Relaxed structures from a DFT study of HCOO adsorbed on Rh(211) precovered with 1.7 acac per nm²

They can include metastable forms and reference structures, such as a clean host or a free molecule. Learned potentials proposed many of the starting structures, and made any amorphous part.

A slab (C16H22O8Rh120), relaxed in rev-vdW-DF2 with the first 60 atoms held:
166
Lattice="13.4753 0 0 -2.6951 13.2031 0 0 0 25" pbc="T T F"
Rh 6.738 0 6
Rh -0.27 1.32 6
Rh 6.199 2.641 6
Rh -0.808 3.961 6
Rh 5.66 5.281 6
Rh -1.347 6.601 6
Rh 5.121 7.922 6
Rh -1.887 9.242 6
Rh 4.582 10.562 6
Rh -2.426 11.883 6
Rh 2.156 0.44 6.778
Rh 8.624 1.76 6.778
Rh 1.617 3.081 6.778
Rh 8.085 4.401 6.778
Rh 1.078 5.721 6.778
Rh 7.546 7.042 6.778
Rh 0.539 8.362 6.778
Rh 7.007 9.682 6.778
Rh 0 11.002 6.778
Rh 6.468 12.323 6.778
Rh 11.05 0.88 7.556
Rh 4.043 2.2 7.556
Rh 10.511 3.521 7.556
Rh 3.504 4.841 7.556
Rh 9.972 6.161 7.556
Rh 2.965 7.482 7.556
Rh 9.433 8.802 7.556
Rh 2.426 10.122 7.556
Rh 8.894 11.443 7.556
Rh 1.887 12.763 7.556
Rh 0 0 8.334
Rh 6.468 1.32 8.334
Rh -0.539 2.641 8.334
Rh 5.929 3.961 8.334
Rh -1.078 5.281 8.334
Rh 5.39 6.601 8.334
Rh -1.617 7.922 8.334
Rh 4.851 9.242 8.334
Rh -2.156 10.562 8.334
Rh 4.312 11.883 8.334
Rh 8.894 0.44 9.112
Rh 1.887 1.76 9.112
Rh 8.355 3.081 9.112
Rh 1.347 4.401 9.112
Rh 7.816 5.721 9.112
Rh 0.808 7.042 9.112
Rh 7.277 8.362 9.112
Rh 0.27 9.682 9.112
Rh 6.738 11.002 9.112
Rh -0.269 12.323 9.112
Rh 4.312 0.88 9.89
Rh 10.78 2.2 9.89
Rh 3.773 3.521 9.89
Rh 10.241 4.841 9.89
Rh 3.234 6.161 9.89
Rh 9.702 7.482 9.89
Rh 2.695 8.802 9.89
Rh 9.163 10.122 9.89
Rh 2.156 11.443 9.89
Rh 8.624 12.763 9.89
Rh 6.181 2.637 10.643
Rh 12.114 6.598 10.646
Rh 5.096 7.916 10.648
Rh 11.569 9.239 10.647
Rh 4.03 13.198 10.645
Rh 13.185 1.315 10.654
Rh 12.64 3.958 10.656
Rh 5.632 5.277 10.652
Rh 4.556 10.559 10.655
Rh 11.024 11.882 10.656
Rh 2.136 0.439 11.393
Rh 8.614 1.749 11.413
Rh 1.585 3.078 11.403
Rh 8.067 4.393 11.394
Rh 1.053 5.714 11.41
Rh 7.521 7.039 11.392
Rh 0.529 8.361 11.397
Rh 6.979 9.682 11.396
Rh -0.025 10.998 11.396
Rh 6.442 12.325 11.428
Rh 11.048 0.874 12.202
Rh 4.035 2.212 12.2
Rh 10.515 3.534 12.239
Rh 9.978 6.169 12.182
Rh 2.965 7.479 12.219
Rh 9.432 8.807 12.208
Rh 2.431 10.134 12.241
Rh 8.9 11.432 12.24
Rh 1.892 12.764 12.178
Rh 3.503 4.827 12.252
Rh 0.015 0.006 13.035
Rh 6.486 1.333 12.984
Rh 12.931 2.645 13.026
Rh 5.941 3.959 13.009
Rh 12.387 5.291 13.039
Rh 5.404 6.601 13.026
Rh -1.579 7.933 12.998
Rh 4.853 9.236 13.021
Rh -2.149 10.564 13.012
Rh 4.307 11.884 13.017
Rh 1.856 1.76 13.687
Rh 8.348 3.099 13.681
Rh 1.324 4.398 13.703
Rh 7.791 5.722 13.67
Rh 0.796 7.04 13.701
Rh 7.248 8.356 13.685
Rh 0.275 9.696 13.695
Rh 6.716 10.961 13.685
Rh -0.296 12.32 13.678
Rh 8.868 0.451 13.76
Rh 4.309 0.871 14.418
Rh 9.719 7.474 14.438
Rh 10.776 2.198 14.455
Rh 3.76 3.486 14.486
Rh 10.183 4.859 14.502
Rh 3.202 6.149 14.46
Rh 2.667 8.8 14.46
Rh 9.146 10.086 14.482
Rh 2.109 11.461 14.506
Rh 8.561 12.741 14.487
O 8.34 0.193 15.813
H 6.88 3.309 16.182
H 6.197 0.97 16.315
C 5.13 1.224 16.344
H -0.952 9.309 16.272
H -1.886 10.836 16.287
O 10.827 1.818 16.421
O 9.767 5.37 16.418
C 10.464 7.636 16.43
O 2.051 12.077 16.433
C 4.226 0.104 16.503
C 11.329 0.602 16.516
H -0.073 1.157 16.511
C 4.831 2.649 16.481
O 3.628 3.135 16.542
H 7.281 6.339 16.526
O 3.522 6.442 16.488
C 9.406 6.647 16.497
H 11.482 7.231 16.461
O 3.024 8.66 16.499
C 10.371 9.076 16.511
C 6.354 12.615 16.509
C 7.809 12.604 16.506
H 5.708 4.602 16.638
O 9.259 9.747 16.563
C -1.814 9.828 16.717
H -0.512 12.69 16.678
C 5.995 3.555 16.793
C 3.368 7.569 17.042
H 7.794 7.983 17.041
H 8.257 11.743 17.011
C 2.872 0.203 17.15
C 12.721 0.516 17.09
H 2.464 1.218 17.084
C 8.042 6.915 17.073
H 5.972 10.613 17.122
H 10.403 12.688 17.093
H 4.558 11.706 17.273
C 5.645 11.631 17.397
H -1.634 9.921 17.804
H 6.278 3.414 17.852
H 12.701 0.896 18.126
H 8.037 6.57 18.122
H 3.559 7.606 18.132
H 0.279 13.125 18.213
H 5.931 11.785 18.45

A slab (C16H22O8Rh120), relaxed in rev-vdW-DF2 with the first 60 atoms held:
166
Lattice="13.4753 0 0 -2.6951 13.2031 0 0 0 25" pbc="T T F"
Rh 6.738 0 6
Rh -0.27 1.32 6
Rh 6.199 2.641 6
Rh -0.808 3.961 6
Rh 5.66 5.281 6
Rh -1.347 6.601 6
Rh 5.121 7.922 6
Rh -1.887 9.242 6
Rh 4.582 10.562 6
Rh -2.426 11.883 6
Rh 2.156 0.44 6.778
Rh 8.624 1.76 6.778
Rh 1.617 3.081 6.778
Rh 8.085 4.401 6.778
Rh 1.078 5.721 6.778
Rh 7.546 7.042 6.778
Rh 0.539 8.362 6.778
Rh 7.007 9.682 6.778
Rh 0 11.002 6.778
Rh 6.468 12.323 6.778
Rh 11.05 0.88 7.556
Rh 4.043 2.2 7.556
Rh 10.511 3.521 7.556
Rh 3.504 4.841 7.556
Rh 9.972 6.161 7.556
Rh 2.965 7.482 7.556
Rh 9.433 8.802 7.556
Rh 2.426 10.122 7.556
Rh 8.894 11.443 7.556
Rh 1.887 12.763 7.556
Rh 0 0 8.334
Rh 6.468 1.32 8.334
Rh -0.539 2.641 8.334
Rh 5.929 3.961 8.334
Rh -1.078 5.281 8.334
Rh 5.39 6.601 8.334
Rh -1.617 7.922 8.334
Rh 4.851 9.242 8.334
Rh -2.156 10.562 8.334
Rh 4.312 11.883 8.334
Rh 8.894 0.44 9.112
Rh 1.887 1.76 9.112
Rh 8.355 3.081 9.112
Rh 1.347 4.401 9.112
Rh 7.816 5.721 9.112
Rh 0.808 7.042 9.112
Rh 7.277 8.362 9.112
Rh 0.27 9.682 9.112
Rh 6.738 11.002 9.112
Rh -0.269 12.323 9.112
Rh 4.312 0.88 9.89
Rh 10.78 2.2 9.89
Rh 3.773 3.521 9.89
Rh 10.241 4.841 9.89
Rh 3.234 6.161 9.89
Rh 9.702 7.482 9.89
Rh 2.695 8.802 9.89
Rh 9.163 10.122 9.89
Rh 2.156 11.443 9.89
Rh 8.624 12.763 9.89
Rh 13.176 1.318 10.65
Rh 6.185 2.635 10.647
Rh 12.643 3.957 10.648
Rh 5.641 5.277 10.647
Rh 11.576 9.238 10.646
Rh 11.033 11.878 10.643
Rh 12.102 6.598 10.655
Rh 5.094 7.92 10.656
Rh 4.561 10.557 10.653
Rh 4.016 13.2 10.656
Rh 2.133 0.431 11.398
Rh 8.599 1.754 11.408
Rh 1.593 3.078 11.392
Rh 8.075 4.399 11.397
Rh 1.05 5.723 11.397
Rh 7.52 7.036 11.396
Rh 0.512 8.365 11.428
Rh 6.984 9.679 11.394
Rh -0.009 10.991 11.416
Rh 6.438 12.318 11.401
Rh 11.051 0.871 12.246
Rh 4.048 2.207 12.181
Rh 10.512 3.522 12.218
Rh 3.503 4.848 12.208
Rh 9.975 6.174 12.242
Rh 2.966 7.469 12.241
Rh 9.436 8.8 12.178
Rh 2.423 10.117 12.204
Rh 8.89 11.445 12.192
Rh 1.893 12.778 12.239
Rh 0.004 0.003 13.007
Rh 6.465 1.327 13.043
Rh -0.525 2.645 13.024
Rh 5.966 3.969 12.999
Rh -1.076 5.279 13.021
Rh 5.397 6.602 13.01
Rh 11.85 7.925 13.021
Rh 4.866 9.249 13.037
Rh -2.138 10.577 12.986
Rh 4.31 11.886 13.022
Rh 8.88 0.432 13.703
Rh 1.859 1.762 13.672
Rh 8.343 3.079 13.699
Rh 1.318 4.397 13.683
Rh 7.813 5.734 13.692
Rh 0.787 7.005 13.689
Rh 7.247 8.359 13.68
Rh 6.715 11.003 13.687
Rh -0.277 12.343 13.686
Rh 0.249 9.689 13.766
Rh 3.784 3.512 14.434
Rh 9.18 10.121 14.432
Rh 4.254 0.9 14.502
Rh 10.747 2.188 14.459
Rh 10.21 4.843 14.459
Rh 3.222 6.125 14.483
Rh 9.65 7.497 14.497
Rh 2.66 8.783 14.478
Rh 2.156 11.447 14.451
Rh 8.575 12.723 14.482
O -0.19 9.427 15.849
H -1.317 12.53 16.095
H 11.213 9.843 16.232
H 6.536 5.419 16.258
H 5.578 6.929 16.346
C 10.225 10.314 16.279
O 3.849 1.416 16.42
C 4.508 3.694 16.429
O 9.422 8.078 16.425
C 0.56 8.584 16.439
O 2.174 11.131 16.432
O 9.266 12.527 16.443
H 1.346 2.323 16.515
O 10.973 2.462 16.5
C 3.466 2.689 16.49
H 5.532 3.306 16.468
O 10.527 4.692 16.503
C 4.392 5.135 16.511
C 2 8.706 16.538
C 9.128 9.375 16.494
C 2.745 9.95 16.533
H 4.787 10.616 16.456
O 3.266 5.783 16.567
H -1.048 7.161 16.641
C 10.256 11.731 16.582
C 5.67 5.905 16.734
H 7.026 9.158 16.819
H 1.813 3.993 16.991
H 2.502 7.864 17.022
C -1.911 12.315 17.014
C 2.09 2.934 17.051
C 10.826 3.591 17.052
C -0.104 7.427 17.137
H 4.592 8.937 17.058
C 4.159 9.945 17.06
H 0.566 6.556 17.189
C 7.871 9.717 17.246
H 7.653 10.792 17.215
H 0.624 0.067 17.529
H -1.311 11.622 17.618
H 5.863 5.954 17.821
H 2.088 2.618 18.11
H 10.979 3.62 18.149
H 4.15 10.332 18.094
H -0.336 7.733 18.173
H 7.991 9.399 18.297

A slab (C16H22O8Rh120), relaxed in rev-vdW-DF2 with the first 60 atoms held:
166
Lattice="13.4753 0 0 -2.6951 13.2031 0 0 0 25" pbc="T T F"
Rh 6.738 0 6
Rh -0.27 1.32 6
Rh 6.199 2.641 6
Rh -0.808 3.961 6
Rh 5.66 5.281 6
Rh -1.347 6.601 6
Rh 5.121 7.922 6
Rh -1.887 9.242 6
Rh 4.582 10.562 6
Rh -2.426 11.883 6
Rh 2.156 0.44 6.778
Rh 8.624 1.76 6.778
Rh 1.617 3.081 6.778
Rh 8.085 4.401 6.778
Rh 1.078 5.721 6.778
Rh 7.546 7.042 6.778
Rh 0.539 8.362 6.778
Rh 7.007 9.682 6.778
Rh 0 11.002 6.778
Rh 6.468 12.323 6.778
Rh 11.05 0.88 7.556
Rh 4.043 2.2 7.556
Rh 10.511 3.521 7.556
Rh 3.504 4.841 7.556
Rh 9.972 6.161 7.556
Rh 2.965 7.482 7.556
Rh 9.433 8.802 7.556
Rh 2.426 10.122 7.556
Rh 8.894 11.443 7.556
Rh 1.887 12.763 7.556
Rh 0 0 8.334
Rh 6.468 1.32 8.334
Rh -0.539 2.641 8.334
Rh 5.929 3.961 8.334
Rh -1.078 5.281 8.334
Rh 5.39 6.601 8.334
Rh -1.617 7.922 8.334
Rh 4.851 9.242 8.334
Rh -2.156 10.562 8.334
Rh 4.312 11.883 8.334
Rh 8.894 0.44 9.112
Rh 1.887 1.76 9.112
Rh 8.355 3.081 9.112
Rh 1.347 4.401 9.112
Rh 7.816 5.721 9.112
Rh 0.808 7.042 9.112
Rh 7.277 8.362 9.112
Rh 0.27 9.682 9.112
Rh 6.738 11.002 9.112
Rh -0.269 12.323 9.112
Rh 4.312 0.88 9.89
Rh 10.78 2.2 9.89
Rh 3.773 3.521 9.89
Rh 10.241 4.841 9.89
Rh 3.234 6.161 9.89
Rh 9.702 7.482 9.89
Rh 2.695 8.802 9.89
Rh 9.163 10.122 9.89
Rh 2.156 11.443 9.89
Rh 8.624 12.763 9.89
Rh 13.189 1.321 10.647
Rh 6.178 2.638 10.649
Rh 5.101 7.92 10.645
Rh 11.034 11.88 10.643
Rh 6.713 0 10.654
Rh 12.645 3.959 10.655
Rh 5.637 5.276 10.652
Rh 12.105 6.594 10.651
Rh 11.559 9.237 10.657
Rh 4.56 10.562 10.651
Rh 2.145 0.438 11.393
Rh 8.589 1.776 11.439
Rh 1.597 3.08 11.4
Rh 8.065 4.385 11.416
Rh 1.059 5.716 11.39
Rh 7.526 7.038 11.398
Rh 0.508 8.357 11.4
Rh 6.991 9.68 11.39
Rh -0.029 10.995 11.401
Rh 6.444 12.327 11.395
Rh 11.047 0.887 12.204
Rh 4.048 2.198 12.215
Rh 10.51 3.501 12.247
Rh 3.514 4.852 12.238
Rh 9.97 6.162 12.188
Rh 2.969 7.484 12.185
Rh 9.43 8.814 12.244
Rh 2.426 10.132 12.211
Rh 8.899 11.448 12.179
Rh 1.892 12.751 12.246
Rh 0.036 0.011 12.993
Rh 6.467 1.317 13.013
Rh -0.517 2.653 13.014
Rh 5.937 3.972 13.003
Rh -1.065 5.281 13.024
Rh 5.4 6.615 13.018
Rh 11.853 7.919 13.027
Rh 4.861 9.242 13.008
Rh 11.296 10.574 13.034
Rh 4.335 11.886 13.025
Rh 8.877 0.431 13.69
Rh 1.877 1.759 13.69
Rh 1.352 4.419 13.697
Rh 7.789 5.744 13.675
Rh 0.769 7.025 13.68
Rh 7.269 8.376 13.69
Rh 0.204 9.684 13.678
Rh 6.713 11.003 13.673
Rh -0.28 12.315 13.694
Rh 8.33 3.058 13.809
Rh 2.62 8.768 14.436
Rh 8.652 12.748 14.435
Rh 4.274 0.866 14.463
Rh 10.818 2.156 14.481
Rh 3.739 3.517 14.454
Rh 10.207 4.848 14.454
Rh 3.189 6.18 14.487
Rh 9.671 7.461 14.468
Rh 9.108 10.136 14.503
Rh 2.123 11.422 14.476
O 7.578 3.451 15.799
H 5.586 8.688 16.071
H 0.715 1.422 16.197
H -0.21 2.949 16.349
C 8.054 4.51 16.322
O 3.673 6.858 16.324
O 9.76 7.067 16.45
C 3.52 8.182 16.374
O 8.767 10.66 16.43
H 10.469 12.527 16.408
C 9.45 12.929 16.402
O 4.453 1.137 16.507
C 12.052 1.167 16.499
O 4.039 3.373 16.496
C 9.512 4.649 16.452
H 6.114 5.435 16.511
H -1.124 6.431 16.539
C 2.165 8.687 16.534
O 2.476 11.092 16.514
C 8.398 11.937 16.505
O 10.938 1.828 16.567
C 10.279 5.86 16.583
H 6.28 11.603 16.583
C -0.129 1.914 16.708
H 1.409 7.925 16.75
C 4.75 8.966 16.735
H 4.569 10.045 16.679
C 1.724 10.057 16.685
H 10 3.725 16.787
H -0.387 9.526 16.811
H -0.025 11.284 16.929
C 7.108 5.472 16.976
H 7.517 6.491 16.974
H 9.473 0.06 17.057
C 4.334 2.273 17.051
C 11.677 5.807 17.145
C 7.044 12.201 17.102
H 12.066 4.781 17.181
C 0.319 10.276 17.195
H 0.092 1.929 17.791
H 5.039 8.699 17.768
H 7.003 5.16 18.033
H 4.504 2.31 18.144
H 11.658 6.221 18.168
H 7.062 11.876 18.158
H 0.337 10.19 18.296
